| formula | case | theory | remark | min. Co-Co bond distance [angstrom] | largest bonded Co–Co distance [angstrom] | r(Co_surf–P_ads) [angstrom] |
|---|---|---|---|---|---|---|
| uncovered (0001) face of cobalt | surface Co atom (bonded to 9 Co, and to P of the adsorbate; 0.1 Å above the adsorbate-free surface's top heavy atom) beside reacted PH3 (split into PH2 (on Co) and H (on Co)), adsorbed at a surface density of 1.19 × 10¹⁴ per cm² | r2SCAN+rVV10 | other products may be lower | 2.41 | 2.59 | 2.15 |